At the RPBE-D3//r²SCAN+rVV10 level, fluorinated α-Al2O3(0001) (5.1 nm⁻² terminal F, 5.1 nm⁻² bridging F) with adsorbed NH3 (molecularly adsorbed at 0.73 per nm²) (remark: not checked against measurements; a bond of the surface opens) shows an Ead (negative values indicate attraction to the surface) of -1.44 eV.

According to ωB97M-V//r²SCAN+rVV10, C2H2 on Si(100)-(2×1) bearing an OH–H pair on every dimer in the same-side (non-alternating) arrangement along the row (molecularly adsorbed at 0.85 per nm²) (remark: not checked against measurements; at best metastable, as a reacted form is lower in r2SCAN+rVV10) has an Ead (negative values indicate attraction to the surface) of -0.35 eV.

According to ωB97M-V//r²SCAN+rVV10, GaMe3 adsorbed on amorphous SiO2 with 2.1 OSiMe3 and 2.1 OH per nm² (coverage 0.69 per nm², intact) (remark: not checked against measurements; distant slab atoms move, so it may depend on the cell's size; one small patch, and a learned potential made the glass; the surface is metastable, as it has a lower form) has an Ead (negative values indicate attraction to the surface) of -0.83 eV.

According to ωB97M-V//r²SCAN+rVV10, HF adsorbed on hydroxylated monoclinic HfO2(-111), with 2.3 terminal OH and 2.3 bridging OH per nm² (coverage 0.76 per nm², intact) (remark: not checked against measurements; at best metastable, as a reacted form is lower in r2SCAN+rVV10) has an Ead (negative values indicate attraction to the surface) of -0.69 eV.

According to rev-vdW-DF2//r²SCAN+rVV10, aniline adsorbed on hydroxylated bixbyite Y2O3(111), with 3.1 bridging OH per nm² (coverage 0.52 per nm², intact) (remark: not checked against measurements; a bond of the surface opens) has an Ead (negative values indicate attraction to the surface) of -1.21 eV.

According to r²SCAN+rVV10//rev-vdW-DF2, Hhfac adsorbed on Ir(111) (Hhfac: hexafluoroacetylacetone (enol)) (remark: the same calculation in rev-vdW-DF2 missed its lab check) has an adsorption energy, with more negative values meaning stronger binding of -2.37 eV and a formation energy with H2O(g), CH4(g), HF(g) and H2(g) as reference species of 8.19 eV.

At the RPBE//rev-vdW-DF2 level, SiBr2_ads on molybdenum (110) (remark: the same calculation in rev-vdW-DF2 missed its lab check; some starts fell apart, so it may be short-lived) shows an adsorption energy, with more negative values meaning stronger binding of -2.40 eV and a formation energy relative to HBr(g), SiH4(g) and H2(g) of -2.53 eV.

At the optB88-vdW level, atomic Br adsorbed on bare C54-TiSi2(001) (surface coverage 0.64 /nm²) (remark: not checked against measurements; the clean slab may have lower forms; the thin slab distorts; the surface is metastable, as it has a lower form; a bond of the surface opens) shows an Ead (negative values indicate attraction to the surface) of -3.78 eV and an adsorption energy relative to ½ Br2 of -2.57 eV.

According to RPA+rSE@PBEsol//r²SCAN+rVV10, H2S on clean β-Si3N4(10-10) (molecularly adsorbed at 0.76 per nm²) (remark: not checked against measurements) has an Ead (negative values indicate attraction to the surface) of -1.06 eV.

According to rev-vdW-DF2//r²SCAN+rVV10, H2S adsorbed on the hydroxylated bixbyite In2O3 (111) surface (3.4 bridging OH nm⁻²) (molecularly adsorbed at 0.56 per nm²) (remark: not checked against measurements; at best metastable, as a reacted form is lower in r2SCAN+rVV10) has an Ead (negative values indicate attraction to the surface) of -0.56 eV.

At the r²SCAN+rVV10 level, SiH2(NHtBu)2 adsorbed on 4H-SiC(0001), with one OH on each top Si atom (molecularly adsorbed at 0.56 per nm²) (remark: not checked against measurements; an idealized termination) shows an Ead (negative values indicate attraction to the surface) of -0.70 eV.

According to r²SCAN+rVV10//rev-vdW-DF2, Mo(CO)6 adspecies on the Si termination of tetragonal MoSi2(112) (remark: the same calculation in rev-vdW-DF2 missed its lab check; some starts fell apart, so it may be short-lived) has an adsorption energy, with more negative values meaning stronger binding of -0.63 eV and a formation energy (reference phases: Mo(s), CH4(g), H2O(g), H2(g)) of 12.54 eV.

At the RPBE-D3//r²SCAN+rVV10 level, SiHMe3 adsorbed on Si0.5Ge0.5(100)-(2×1), with one H on each dimer atom (molecularly adsorbed at 0.82 per nm²) (remark: not checked against measurements; one random arrangement of the alloy) shows an Ead (negative values indicate attraction to the surface) of -0.33 eV.

According to HSE06-D3//r²SCAN+rVV10, benzaldehyde adsorbed on amorphous Si2N2O with 1.7 NH2, 3.4 OH and 3.4 NH per nm² (molecularly adsorbed at 0.85 per nm²) (remark: not checked against measurements; one small patch, and a learned potential made the glass; the surface is metastable, as it has a lower form) has an Ead (negative values indicate attraction to the surface) of -0.95 eV.

According to rev-vdW-DF2, SiH2(NEt2)2 adsorbed on bare CoSi2(111), ending in a Si-Co-Si trilayer (molecularly adsorbed at 0.91 per nm²) (remark: not checked against measurements; partly dissociated, with a bond stretched by over 18%; at best metastable, as a reacted form is lower in r2SCAN+rVV10) has an Ead (negative values indicate attraction to the surface) of -1.95 eV.

According to ωB97M-V//r²SCAN+rVV10, Ru(EtCp)2 adsorbed on hydroxylated monoclinic ZrO2(-111), with 4.5 bridging OH per nm² (molecularly adsorbed at 0.75 per nm²) (remark: not checked against measurements) has an Ead (negative values indicate attraction to the surface) of -1.16 eV.

According to vdW-DF2, N2/(2×1)-O/W(110) with half a monolayer of threefold-site O (molecularly adsorbed at 0.88 per nm²) (remark: not checked against measurements) has an Ead (negative values indicate attraction to the surface) of -0.09 eV.

At the r²SCAN+rVV10//rev-vdW-DF2 level, Al(CH3CH(CH2)CH3)3 adsorbed on Al-terminated γ-TiAl(110) (remark: the same calculation in rev-vdW-DF2 missed its lab check; some starts fell apart, so it may be short-lived; the slab's lower magnetic state isn't used) shows an adsorption energy, with more negative values meaning stronger binding of -1.29 eV and a formation energy w.r.t. Al(s) + CH4(g) + H2(g) of 7.48 eV.

According to rev-vdW-DF2, H2 adsorbed on Si-terminated ZrSi2(021) (axes c < a < b) (remark: this method missed its lab check) has an adsorption energy, with more negative values meaning stronger binding of -0.14 eV.

At the rev-vdW-DF2//r²SCAN+rVV10 level, Mo(CO)6 adsorbed on Cl-terminated Ge(100)-(2×1) with one Cl per dimer atom (molecularly adsorbed at 0.78 per nm²) (remark: not checked against measurements) shows an Ead (negative values indicate attraction to the surface) of -0.31 eV.

According to rev-vdW-DF2, adsorbed SiBr4 on Si-terminated TaSi2(10-12) (remark: this method missed its lab check) has an adsorption energy, with more negative values meaning stronger binding of -0.52 eV and a formation energy relative to HBr(g), SiH4(g) and H2(g) of -3.51 eV.

At the HSE06-D3//r²SCAN+rVV10 level, atomic H adsorbed on bare tetragonal SrTiO3(001), TiO2-ended (coverage 0.83 per nm²) (remark: not checked against measurements; the program warned about an electronic state; a self-trapped state could be lower; the gap nearly closes, so it's sensitive to the cell and method; the real surface's reconstruction is left out) shows an Ead (negative values indicate attraction to the surface) of -2.47 eV and an adsorption energy relative to ½ H2 of -0.20 eV.

According to rev-vdW-DF2, AlCl3 adsorbate on the clean (0001) surface of rhenium (molecularly adsorbed at 0.95 per nm²) (remark: the same calculation in r2SCAN+rVV10 missed its lab check; counts from the monomer, though the vapour can be largely dimers) has an Ead (negative values indicate attraction to the surface) of -2.29 eV.

According to rev-vdW-DF2, HCl adsorbed on Ni/Si-terminated NiSi(111) precovered with 6.9 Cl per nm² (1.16 nm² cell) (remark: this method missed its lab check on clean surfaces) has an adsorption energy, with more negative values meaning stronger binding of -0.27 eV and an adsorption energy penalty vs. the clean surface (positive = weaker binding) of 0.01 eV.

At the optB88-vdW//rev-vdW-DF2 level, SiCl3F adsorbed on Si-terminated MnP-type RhSi(011) (axes b < a < c) (remark: the same calculation in rev-vdW-DF2 missed its lab check) shows an adsorption energy, with more negative values meaning stronger binding of -0.54 eV and a formation energy with HF(g), SiH4(g), HCl(g) and H2(g) as reference species of -4.30 eV.

At the rev-vdW-DF2//r²SCAN+rVV10 level, MgCp2 adsorbed on hydroxylated anatase TiO2(001), with 4.7 terminal OH per nm² (molecularly adsorbed at 0.78 per nm²) (remark: not checked against measurements; partly dissociated, with a bond stretched by over 18%; the real surface's reconstruction is left out) shows an Ead (negative values indicate attraction to the surface) of -0.61 eV.

According to r²SCAN+rVV10, RuCp2 adsorbed on fluorinated wurtzite ZnO(10-10), with 11.9 F per nm² (molecularly adsorbed at 0.75 per nm²) (remark: not checked against measurements; the surface is metastable, as it has a lower form; a bond of the surface opens) has an Ead (negative values indicate attraction to the surface) of -1.32 eV.

According to rev-vdW-DF2, HfCp2Cl2 adsorbed on bare Ru(0001) (coverage 0.99 per nm², intact) (remark: the same calculation in r2SCAN+rVV10 missed its lab check; at best metastable, as a reacted form is lower in r2SCAN+rVV10) has an Ead (negative values indicate attraction to the surface) of -1.75 eV.

According to r²SCAN+rVV10//rev-vdW-DF2, adsorbed SiCl3N(C(CH3)(NCH(CH3)2))(CH(CH3)2) on the silicon-terminated (111) surface of NiSi2 (remark: the same calculation in rev-vdW-DF2 missed its lab check; a lower, chelated state may have been missed) has an adsorption energy, with more negative values meaning stronger binding of -0.40 eV and an E_form relative to CH4, NH3, SiH4, HCl and H2 gases of 4.11 eV.

According to r²SCAN+rVV10//rev-vdW-DF2, AlH2(CH2CHCH2)(ads) on CoAl(110) with Al/Co termination (remark: the same calculation in rev-vdW-DF2 missed its lab check; some starts fell apart, so it may be short-lived; the slab's lower magnetic state isn't used) has an adsorption energy, with more negative values meaning stronger binding of -4.04 eV and a formation energy w.r.t. Al(s) + CH4(g) + H2(g) of 0.47 eV.

According to ωB97M-V//r²SCAN+rVV10, clean GaN(10-10) with adsorbed Cl2 (molecularly adsorbed at 1.01 per nm²) (remark: not checked against measurements; at best metastable, as a reacted form is lower in r2SCAN+rVV10) has an Ead (negative values indicate attraction to the surface) of -0.34 eV.